Relaxed structures from a DFT study of interstitial O near the interface of amorphous HfO2 on amorphous InGa3Zn2O8

They can include metastable forms and reference structures, such as a clean host or a free molecule. Learned potentials proposed many of the starting structures, and made any amorphous part.

A periodic cell (Ga30Hf40In10O161Zn20, charge -1, net moment 1 μB), relaxed in r2SCAN:
261
Lattice="11 0 0 0 11 0 0 0 25.96" pbc="T T T"
O 6.219 8.455 0.026
Ga 0.842 4.873 0.163
O 0.623 1.353 0.394
Ga 1.78 9.396 0.549
O 4.219 10.996 0.639
O 4.487 5.763 0.723
O 10.26 5.875 0.926
O 0.449 8.137 0.856
O 3.399 8.467 0.904
Zn 4.741 1.886 0.967
In 9.765 2.432 1.113
O 7.736 9.966 1.297
O 1.809 5.527 1.649
Zn 7.297 0.862 1.689
O 7.162 5.877 1.696
Zn 7.057 7.991 1.779
In 9.796 9.822 1.85
Zn 5.668 4.596 2.01
O 1.038 10.392 1.956
O 6.214 2.641 2.064
Ga 4.461 9.768 2.066
Ga 1.407 1.292 2.166
O 3.153 2.022 2.174
Ga 0.509 6.8 2.262
O 0.583 3.03 2.398
O 8.994 7.79 2.359
O 9.291 0.891 2.536
O 8.941 3.783 2.522
Ga 8.896 5.679 2.515
In 3.449 6.741 2.483
Zn 2.597 3.831 2.69
O 5.778 0.045 2.873
O 5.194 8.059 2.852
O 1.72 7.87 3.15
O 4.231 4.844 3.338
Zn 7.512 3.017 3.486
O 10.597 5.819 3.546
O 3.343 10.182 3.478
Zn 4.077 1.002 3.729
Ga 1.499 9.673 3.768
Ga 0.128 4.076 3.895
O 10.329 9.637 3.984
O 1.167 0.751 4.096
O 8.192 6.055 4.29
Ga 6.719 10.586 4.367
O 1.871 4.272 4.548
In 9.062 7.965 4.525
In 10.059 0.793 4.594
Ga 5.433 7.79 4.701
O 7.059 8.825 4.678
O 3.466 6.778 4.852
O 6.642 3.55 5.026
O 8.036 0.647 5.14
O 10.27 2.958 5.081
O 3.665 2.131 5.177
Ga 3.493 4.912 5.16
Ga 7.273 5.155 5.559
O 1.639 9.244 5.611
O 5.595 0.226 5.7
O 5.917 6.367 5.723
In 1.948 1.326 6.023
Zn 5.184 2.799 6.109
Ga 2.717 7.882 6.103
O 4.534 8.564 6.312
O 9.757 7.938 6.479
O 10.945 0.376 6.602
Ga 10.603 3.431 6.844
O 4.166 4.428 6.829
Zn 0.065 9.347 6.754
Ga 7.213 0.577 6.882
Ga 4.665 10.274 6.966
O 8.049 5.109 7.24
O 10.665 5.218 7.168
O 3.071 0.053 7.398
O 1.256 2.763 7.357
Zn 5.707 7.199 7.41
O 6.451 2.17 7.47
Ga 9.232 6.553 7.59
O 2.075 7.306 7.71
O 9.372 2.425 7.77
O 8.555 10.646 7.828
O 6.13 10.341 8.079
Ga 10.019 0.718 8.237
O 7.485 7.52 8.218
Zn 0.984 5.771 8.356
In 7.791 3.511 8.64
Ga 4.272 4.61 8.747
O 0.535 9.787 8.689
Ga 7.619 9.29 8.811
O 4.603 6.575 8.868
Zn 5.473 1.59 9.049
Ga 2.314 10.359 8.951
Zn 1.899 2.559 9.132
O 3.88 2.838 9.235
O 10.281 6.84 9.212
Ga 2.896 7.315 9.435
O 3.583 9.086 9.435
O 6.086 4.536 9.532
O 2.432 5.399 9.649
O 7.173 1.977 10.046
Ga 10.825 8.679 10.029
O 2.085 0.766 10.071
O 9.967 0.92 10.09
O 9.031 9.201 10.134
In 6.392 6.542 10.161
O 4.793 0.421 10.339
O 6.468 8.796 10.371
O 8.845 4.16 10.459
O 1.445 7.848 10.624
O 0.93 3.183 10.654
Ga 9.581 5.851 10.672
Ga 4.869 9.675 10.707
Ga 8.336 0.888 10.988
Zn 0.591 0.477 11.19
O 8.163 6.822 11.199
In 3.756 1.828 11.414
Ga 1.816 4.654 11.422
Zn 7.126 3.379 11.535
O 0.008 5.387 11.71
Ga 7.983 8.749 11.674
O 3.533 3.903 11.76
O 5.08 6.647 11.804
O 0.142 9.605 11.874
In 10.206 3.15 11.981
O 7.772 10.604 12.152
O 8.361 2.096 12.449
O 4.492 9.291 12.413
Ga 4.692 5.05 12.524
Ga 1.155 8.044 12.519
O 5.621 1.381 12.603
O 10.919 1.293 12.813
O 2.719 0.861 12.923
O 2.138 6.342 12.885
O 6.262 4.202 12.982
Zn 5.692 7.961 13.202
O 1.268 3.715 13.281
O 10.591 7.426 13.431
O 7.576 8.193 13.37
Zn 10.245 10.429 13.397
Zn 3.47 10.202 13.668
O 9.691 4.226 13.804
Hf 0.245 5.531 13.861
Hf 7.223 0.9 13.977
Hf 1.462 1.915 14.073
O 2.082 8.641 14.107
O 4.299 5.268 14.379
Zn 8.896 7.419 14.548
O 8.818 10.763 14.642
Hf 3.144 6.926 14.735
O 5.62 2.126 14.834
Hf 5.792 4.107 15.044
O 4.896 7.952 14.972
O 0.47 10.865 15.051
O 8.316 2.213 15.297
O 6.038 10.666 15.261
O 1.646 5.642 15.393
O 2.885 2.373 15.519
O 3.259 10.565 15.548
O 7.371 5.149 15.605
O 10.069 5.972 15.62
O 0.208 2.317 15.667
Hf 9.153 4.075 15.809
Hf 9.813 0.89 16.023
Hf 1.505 9.509 16.13
Hf 4.526 1.002 16.152
O 7.918 7.939 16.154
Hf 6.127 8.923 16.406
O 2.637 7.688 16.62
O 10.948 8.149 16.709
O 5.402 4.058 17.036
Hf 1.744 3.023 17.128
O 10.934 4.165 17.093
Hf 0.661 6.254 17.077
O 10.042 10.436 17.448
O 5.911 1.273 17.618
O 5.449 7.257 17.564
O 8.416 4.327 17.727
Hf 9.093 8.544 17.734
O 9.457 1.894 17.838
Hf 6.831 5.686 17.792
O 3.453 1.945 17.909
O 7.439 9.745 17.896
O 4.881 9.795 17.889
O 2.096 10.125 17.893
O 2.163 4.841 18.024
Hf 3.647 8.135 18.42
O 0.98 1.781 18.517
O 8.217 6.9 18.691
Hf 5.247 2.912 18.78
Hf 10.003 3.695 18.905
O 10.729 5.811 18.916
O 1.625 7.554 18.998
Hf 6.383 0.001 19.208
Hf 10.053 0.479 19.189
Hf 2.647 0.53 19.306
O 6.061 4.829 19.428
O 10.109 8.49 19.537
O 3.811 6.509 19.668
O 6.883 2.153 19.791
Hf 1.755 5.652 19.91
O 4.6 0.974 19.991
O 3.232 9.474 20.084
O 8.347 10.857 20.098
O 0.734 10.84 20.178
O 0.703 3.925 20.32
O 8.832 4.582 20.294
O 9.824 2.123 20.429
O 4.165 3.488 20.424
Hf 9.439 6.555 20.448
Hf 0.932 8.818 20.506
O 6.115 9.788 20.907
O 2.336 1.64 21.114
Hf 4.721 5.372 21.161
Hf 7.572 3.304 21.28
O 0.377 6.831 21.275
O 8.029 7.731 21.323
Hf 0.523 2.303 21.509
O 2.636 5.624 21.736
Hf 4.349 9.083 21.85
Hf 8.076 9.681 21.787
O 10.241 9.489 21.933
Hf 4.188 2.043 21.978
O 6.611 4.948 21.989
O 5.268 7.222 22.009
O 2.262 8.475 22.135
O 6.202 2.175 22.506
O 9.108 5.773 22.519
O 4.221 10.997 22.512
O 8.691 2.821 22.906
O 4.216 4.003 22.889
Hf 7.207 6.727 22.956
O 0.466 3.486 23.112
Hf 1.611 6.799 23.061
O 0.402 0.959 23.223
O 7.124 8.771 23.462
O 8.638 10.799 23.474
Hf 10.64 10.175 23.734
Hf 9.661 4.37 23.831
O 3.144 1.738 24.005
O 0.33 8.236 23.971
O 4.234 8.948 24.005
Hf 7.087 2.234 24.401
O 3.07 6.383 24.402
O 0.278 5.813 24.49
O 5.763 6.004 24.464
Hf 3.899 10.886 24.546
O 6.059 0.346 24.712
Hf 1.252 2.186 24.664
Hf 4.117 4.507 24.769
O 8.395 6.752 24.771
O 1.886 10.332 24.943
O 7.997 4.003 24.987
Hf 7.482 9.969 25.131
O 5.399 3.029 25.385
Hf 10.169 7.39 25.383
Hf 4.591 7.487 25.356
O 10.649 3.513 25.517
O 2.305 3.842 25.453
O 9.589 9.457 25.473
Zn 7.199 5.539 25.792
O 8.216 1.346 25.886

A periodic cell (Ga30Hf40In10O161Zn20), relaxed in r2SCAN:
261
Lattice="11 0 0 0 11 0 0 0 25.96" pbc="T T T"
O 6.279 8.409 -0.002
Ga 0.877 4.859 0.168
O 0.653 1.347 0.377
Ga 1.815 9.377 0.542
O 4.286 10.992 0.649
O 4.525 5.754 0.719
O 0.491 8.11 0.837
O 10.286 5.849 0.927
O 3.443 8.462 0.896
Zn 4.784 1.889 0.977
In 9.767 2.44 1.093
O 7.718 9.966 1.299
Zn 7.306 0.854 1.7
O 1.838 5.518 1.656
O 7.185 5.86 1.696
Zn 7.082 7.975 1.771
In 9.806 9.8 1.814
O 1.067 10.382 1.939
Ga 1.424 1.296 2.133
O 6.239 2.617 2.121
Zn 5.72 4.571 2.062
Ga 4.507 9.773 2.079
O 3.176 2.03 2.173
Ga 0.517 6.782 2.255
O 9.021 7.776 2.332
O 0.607 3.035 2.385
O 9.36 0.854 2.461
O 8.913 3.727 2.542
Ga 8.901 5.615 2.518
In 3.479 6.761 2.451
Zn 2.636 3.843 2.69
O 5.235 8.074 2.846
O 5.785 0.053 2.963
O 1.726 7.855 3.14
O 4.252 4.89 3.36
O 10.6 5.801 3.544
O 3.363 10.161 3.478
Zn 7.568 2.864 3.608
Zn 4.07 1.006 3.699
Ga 1.523 9.659 3.731
Ga 0.173 4.074 3.888
O 10.321 9.629 3.969
O 1.191 0.751 4.069
O 8.185 6.037 4.282
In 10.1 0.786 4.498
In 9.066 7.941 4.485
Ga 6.755 10.637 4.45
O 1.909 4.273 4.558
Ga 5.452 7.865 4.703
O 7.105 8.87 4.678
O 8.031 0.956 4.923
O 3.479 6.88 4.861
O 10.255 2.957 5.027
O 6.614 3.542 5.082
Ga 3.488 5.031 5.159
O 3.692 1.978 5.252
Ga 7.224 5.172 5.541
O 1.63 9.295 5.589
O 5.896 6.412 5.704
O 5.871 0.223 5.956
In 1.92 1.244 6.019
Ga 2.761 7.994 6.121
Zn 5.082 2.881 6.161
O 4.579 8.663 6.332
O 9.739 7.886 6.449
O 10.831 0.315 6.544
Zn 0.023 9.302 6.675
Ga 7.463 1.08 6.755
Ga 10.46 3.376 6.803
O 4.092 4.504 6.84
Ga 4.751 10.352 7.097
O 1.077 2.646 7.324
O 10.54 5.129 7.274
O 7.938 5.168 7.266
O 3.05 0.006 7.382
Zn 5.657 7.2 7.407
O 6.32 2.297 7.559
O 9.099 2.291 7.555
Ga 9.127 6.593 7.61
O 2.046 7.382 7.699
O 8.328 10.727 7.76
Ga 9.941 0.605 8.197
O 7.406 7.614 8.221
Zn 0.933 5.841 8.278
O 0.409 9.798 8.641
O 5.795 10.366 8.593
In 7.703 3.575 8.662
Ga 4.215 4.632 8.778
Ga 7.458 9.39 8.84
O 4.555 6.613 8.88
Ga 2.21 10.324 8.887
Zn 1.79 2.616 9.045
Zn 5.46 1.499 9.16
O 3.789 2.844 9.179
O 10.212 6.878 9.196
Ga 2.85 7.356 9.444
O 3.471 9.139 9.53
O 6.023 4.579 9.611
O 2.373 5.435 9.607
O 1.976 0.76 9.961
O 9.94 0.975 10.021
Ga 10.728 8.683 10.001
O 7.183 1.998 10.052
O 8.95 9.29 10.1
In 6.337 6.61 10.182
O 8.858 4.147 10.424
O 6.431 8.8 10.481
O 1.342 7.828 10.596
Ga 9.559 5.854 10.661
Ga 4.861 9.832 10.651
O 4.835 0.648 10.751
O 1.094 3.123 10.755
Ga 8.34 0.909 10.988
Zn 0.543 0.451 11.173
O 8.155 6.838 11.186
In 3.364 1.95 11.274
Ga 1.825 4.762 11.407
Zn 7.14 3.417 11.505
O 3.517 3.982 11.735
O 10.975 5.322 11.681
Ga 7.966 8.767 11.681
O 5.066 6.658 11.844
O 0.073 9.594 11.852
In 10.22 3.155 12.003
O 7.785 10.636 12.185
O 4.461 9.315 12.358
O 8.306 2.105 12.465
Ga 4.711 5.051 12.525
Ga 1.108 8.033 12.489
O 2.556 0.833 12.829
O 10.842 1.272 12.793
O 2.104 6.311 12.825
O 6.253 4.15 12.974
Zn 5.666 8.038 13.169
O 1.232 3.682 13.335
O 5.378 1.445 13.378
O 10.556 7.387 13.397
O 7.566 8.214 13.381
Zn 10.261 10.403 13.415
Zn 3.449 10.264 13.57
O 9.654 4.235 13.793
Hf 0.244 5.509 13.861
Hf 7.338 0.822 14.004
Hf 1.408 1.87 14.099
O 2.041 8.615 14.065
O 4.327 5.281 14.385
Zn 8.88 7.383 14.534
O 5.563 2.054 14.733
Hf 3.15 6.951 14.701
O 8.864 10.665 14.706
Hf 5.828 4.139 15.017
O 4.91 7.944 14.963
O 0.499 10.908 15.064
O 8.307 2.154 15.312
O 6.097 10.658 15.312
O 1.67 5.656 15.365
O 2.846 2.235 15.535
O 3.264 10.473 15.478
O 0.103 2.362 15.642
O 7.4 5.142 15.58
O 10.103 5.928 15.627
Hf 9.225 4.021 15.816
Hf 9.82 0.864 16.067
Hf 1.506 9.493 16.122
Hf 4.512 0.827 16.232
O 7.942 7.881 16.171
Hf 6.161 8.892 16.384
O 2.651 7.685 16.595
O 10.959 8.13 16.694
O 5.429 3.979 16.973
Hf 1.774 3 17.14
O 10.983 4.152 17.113
Hf 0.696 6.243 17.068
O 10.081 10.413 17.476
O 5.962 1.269 17.603
O 5.47 7.28 17.583
O 8.451 4.32 17.698
Hf 9.115 8.527 17.744
O 4.846 9.873 17.748
Hf 6.884 5.696 17.765
O 3.486 1.914 17.921
O 9.468 1.878 17.86
O 7.446 9.71 17.913
O 2.125 10.132 17.862
O 2.211 4.822 18.014
Hf 3.661 8.145 18.398
O 0.998 1.759 18.502
O 8.243 6.881 18.694
Hf 5.284 2.902 18.761
Hf 10.034 3.684 18.913
O 10.759 5.805 18.911
O 1.65 7.553 18.976
Hf 6.441 0.023 19.217
Hf 10.096 0.467 19.213
Hf 2.688 0.509 19.322
O 6.061 4.835 19.362
O 10.131 8.473 19.54
O 3.828 6.517 19.658
O 6.924 2.149 19.781
Hf 1.788 5.648 19.898
O 4.648 0.958 19.985
O 3.287 9.472 20.054
O 8.384 10.856 20.106
O 0.781 10.818 20.176
O 0.736 3.916 20.303
O 8.843 4.567 20.268
O 9.863 2.116 20.446
O 4.215 3.473 20.416
Hf 9.47 6.532 20.45
Hf 0.951 8.798 20.507
O 6.153 9.78 20.897
O 2.372 1.641 21.101
Hf 4.749 5.365 21.137
Hf 7.616 3.279 21.291
O 0.411 6.817 21.269
O 8.062 7.715 21.314
Hf 0.562 2.311 21.52
O 2.666 5.606 21.724
Hf 4.387 9.071 21.844
Hf 8.109 9.661 21.788
O 10.277 9.483 21.926
Hf 4.225 2.038 21.979
O 6.641 4.932 21.951
O 5.303 7.208 21.999
O 2.302 8.459 22.113
O 6.239 2.159 22.497
O 9.139 5.742 22.485
O 4.241 10.986 22.504
O 8.721 2.817 22.924
O 4.252 3.992 22.883
Hf 7.237 6.704 22.94
O 0.492 3.49 23.114
Hf 1.648 6.785 23.058
O 0.439 0.949 23.216
O 7.174 8.745 23.46
O 8.675 10.781 23.473
Hf 10.671 10.168 23.732
Hf 9.677 4.382 23.852
O 3.18 1.731 24.002
O 0.356 8.225 23.961
O 4.277 8.938 23.997
Hf 7.116 2.219 24.403
O 5.797 5.981 24.448
O 3.108 6.371 24.391
O 0.319 5.804 24.49
Hf 3.936 10.877 24.543
O 6.082 0.329 24.686
Hf 1.285 2.184 24.657
O 8.455 6.666 24.74
Hf 4.153 4.493 24.767
O 1.929 10.317 24.942
O 8.03 3.973 25.016
Hf 7.503 9.963 25.131
Hf 4.631 7.471 25.346
O 5.433 3.016 25.393
Hf 10.201 7.37 25.377
O 10.681 3.504 25.514
O 2.339 3.834 25.455
O 9.608 9.434 25.48
Zn 7.212 5.519 25.793
O 8.228 1.314 25.878

A periodic cell (Ga30Hf40In10O161Zn20, charge -2), relaxed in r2SCAN:
261
Lattice="11 0 0 0 11 0 0 0 25.96" pbc="T T T"
O 6.218 8.475 0.035
Ga 0.843 4.886 0.16
O 0.634 1.362 0.392
Ga 1.784 9.401 0.55
O 4.222 10.998 0.64
O 4.494 5.774 0.721
O 10.264 5.881 0.925
O 0.451 8.143 0.858
O 3.401 8.471 0.905
Zn 4.749 1.886 0.973
In 9.777 2.432 1.115
O 7.746 9.97 1.305
O 1.813 5.53 1.645
Zn 7.309 0.865 1.698
O 7.165 5.878 1.698
Zn 7.061 7.994 1.786
In 9.805 9.819 1.856
Zn 5.685 4.589 2.016
O 1.043 10.394 1.953
O 6.229 2.632 2.061
Ga 4.471 9.764 2.065
Ga 1.413 1.29 2.174
O 3.16 2.019 2.176
Ga 0.512 6.798 2.264
O 0.59 3.028 2.403
O 8.999 7.783 2.359
O 9.306 0.89 2.534
O 8.936 3.777 2.51
Ga 8.898 5.67 2.519
In 3.457 6.738 2.485
Zn 2.601 3.829 2.683
O 5.783 0.038 2.872
O 5.203 8.055 2.853
O 1.725 7.866 3.144
O 4.242 4.833 3.324
Zn 7.53 2.995 3.495
O 10.602 5.808 3.542
O 3.348 10.174 3.473
Zn 4.08 0.99 3.74
Ga 1.506 9.665 3.772
Ga 0.145 4.072 3.911
O 10.34 9.624 3.978
O 1.181 0.737 4.097
O 8.196 6.038 4.29
Ga 6.723 10.573 4.367
O 1.888 4.281 4.536
In 9.072 7.949 4.528
In 10.071 0.777 4.6
Ga 5.447 7.771 4.705
O 7.071 8.811 4.665
O 3.485 6.769 4.834
O 6.631 3.541 5.009
O 8.039 0.645 5.122
O 10.281 2.937 5.073
O 3.663 2.116 5.183
Ga 3.516 4.902 5.152
Ga 7.286 5.129 5.567
O 1.656 9.214 5.606
O 5.598 0.205 5.696
O 5.931 6.346 5.721
In 1.962 1.288 6.045
Zn 5.192 2.776 6.115
Ga 2.737 7.858 6.109
O 4.552 8.535 6.312
O 9.779 7.903 6.469
O 10.967 0.337 6.583
O 4.182 4.417 6.811
Zn 0.093 9.303 6.769
Ga 7.238 0.558 6.884
Ga 10.597 3.389 6.851
Ga 4.692 10.243 6.973
O 10.694 5.181 7.116
O 8.08 5.054 7.231
O 3.097 0.016 7.399
O 1.248 2.714 7.375
Zn 5.711 7.152 7.424
O 6.459 2.143 7.463
Ga 9.259 6.505 7.576
O 9.344 2.364 7.72
O 2.112 7.239 7.702
O 8.588 10.592 7.779
O 6.175 10.283 8.052
Ga 10.035 0.682 8.209
O 7.502 7.458 8.194
Zn 1.008 5.71 8.327
In 7.814 3.476 8.685
Ga 4.28 4.576 8.739
O 0.604 9.739 8.666
Ga 7.658 9.227 8.769
O 4.618 6.523 8.883
Zn 5.439 1.575 9.02
Ga 2.382 10.331 8.983
Zn 1.933 2.482 9.152
O 3.882 2.82 9.202
O 10.348 6.801 9.165
O 3.615 9.007 9.422
O 6.087 4.477 9.524
Ga 2.898 7.259 9.454
O 2.434 5.342 9.648
O 9.978 0.861 10.047
O 7.166 1.89 10.012
Ga 10.878 8.655 10.009
O 2.076 0.721 10.087
O 9.072 9.095 10.051
O 4.652 0.339 10.175
In 6.405 6.456 10.189
O 8.998 4.124 10.333
O 6.504 8.752 10.363
O 0.872 3.1 10.625
Ga 9.66 5.805 10.615
O 1.474 7.833 10.65
Ga 4.905 9.64 10.678
Ga 8.36 0.851 10.956
Zn 0.592 0.47 11.189
O 8.212 6.742 11.156
Ga 1.803 4.507 11.384
In 3.912 1.718 11.535
Ga 8.042 8.635 11.617
Zn 6.788 2.997 11.667
O 0.084 5.387 11.691
O 3.544 3.839 11.769
O 5.066 6.625 11.807
O 0.11 9.589 11.856
In 10.143 3.158 11.971
O 8.056 10.483 12.122
O 8.37 2.056 12.422
O 4.537 9.335 12.409
O 5.781 1.395 12.495
Ga 4.643 5.043 12.559
Ga 1.125 8.07 12.55
O 10.869 1.259 12.795
O 2.714 0.851 12.973
O 6.239 4.214 13.006
O 2.161 6.407 12.967
Zn 9.883 10.494 13.143
Zn 5.692 7.959 13.189
O 1.253 3.687 13.259
O 7.582 8.123 13.326
O 10.57 7.397 13.417
Zn 3.467 10.171 13.69
O 9.658 4.296 13.77
Hf 0.277 5.525 13.843
Hf 7.069 1.002 14.017
Hf 1.374 1.861 14.086
O 2.035 8.69 14.151
O 4.302 5.29 14.423
Zn 8.866 7.352 14.543
O 8.744 10.846 14.659
Hf 3.13 6.945 14.765
O 5.527 2.181 14.971
O 4.886 7.99 14.963
Hf 5.828 4.146 15.067
O 0.505 0.046 15.17
O 8.206 2.307 15.293
O 5.981 10.703 15.269
O 1.652 5.625 15.423
O 2.762 2.313 15.566
O 0.007 2.493 15.566
O 7.39 5.216 15.622
O 10.095 5.983 15.626
O 3.256 10.538 15.574
Hf 9.201 4.076 15.799
Hf 9.758 0.936 15.995
O 7.908 7.987 16.144
Hf 1.468 9.575 16.134
Hf 4.463 1.009 16.213
Hf 6.111 8.956 16.402
O 2.603 7.706 16.647
O 10.931 8.185 16.713
Hf 1.712 3.071 17.142
O 5.412 4.145 17.071
O 10.943 4.205 17.147
Hf 0.663 6.299 17.077
O 10.02 10.476 17.436
O 5.894 1.315 17.647
O 5.441 7.31 17.571
O 8.423 4.372 17.723
Hf 9.081 8.586 17.725
O 9.426 1.934 17.836
Hf 6.836 5.725 17.782
O 3.442 2.009 17.947
O 7.419 9.782 17.899
O 4.861 9.853 17.89
O 2.094 10.146 17.917
O 2.179 4.871 18.049
Hf 3.63 8.184 18.42
O 0.955 1.791 18.493
O 8.222 6.945 18.692
Hf 5.249 2.967 18.783
Hf 9.977 3.729 18.914
O 10.732 5.855 18.931
O 1.62 7.594 19.021
Hf 6.376 0.041 19.214
Hf 10.047 0.515 19.17
Hf 2.64 0.561 19.32
O 6.072 4.877 19.449
O 10.104 8.539 19.539
O 3.811 6.562 19.682
O 6.877 2.195 19.804
Hf 1.748 5.684 19.913
O 4.593 1.002 20.014
O 3.225 9.517 20.1
O 8.345 10.89 20.102
O 0.723 10.887 20.193
O 0.696 3.95 20.324
O 8.821 4.627 20.306
O 9.812 2.155 20.428
O 4.173 3.523 20.434
Hf 9.439 6.596 20.445
Hf 0.923 8.858 20.514
O 6.114 9.818 20.918
O 2.331 1.679 21.118
Hf 4.724 5.41 21.158
Hf 7.565 3.342 21.288
O 0.369 6.869 21.288
O 8.027 7.763 21.33
Hf 0.51 2.327 21.508
O 2.632 5.65 21.739
Hf 8.075 9.713 21.789
Hf 4.348 9.11 21.852
O 10.239 9.513 21.943
Hf 4.188 2.069 21.978
O 6.606 4.977 22.008
O 5.272 7.252 22.02
O 2.26 8.504 22.144
O 4.217 0.021 22.52
O 6.201 2.199 22.516
O 9.106 5.8 22.532
O 8.69 2.844 22.907
O 4.213 4.026 22.895
Hf 7.21 6.755 22.963
O 0.46 3.505 23.114
Hf 1.611 6.825 23.062
O 0.402 0.977 23.225
O 7.132 8.797 23.473
O 8.639 10.826 23.481
Hf 10.641 10.195 23.743
Hf 9.66 4.39 23.835
O 3.144 1.755 24.014
O 0.326 8.254 23.977
O 4.238 8.967 24.009
Hf 7.089 2.248 24.406
O 3.07 6.403 24.407
O 0.279 5.83 24.491
O 5.766 6.024 24.468
Hf 3.898 10.903 24.551
O 6.058 0.364 24.718
Hf 1.252 2.203 24.664
Hf 4.119 4.524 24.775
O 8.391 6.771 24.785
O 1.887 10.338 24.943
O 8.001 4.015 24.995
Hf 7.485 9.991 25.142
O 5.401 3.045 25.391
Hf 10.168 7.403 25.387
Hf 4.594 7.503 25.358
O 10.65 3.523 25.518
O 2.305 3.859 25.45
O 9.592 9.472 25.478
Zn 7.195 5.549 25.794
O 8.221 1.346 25.885
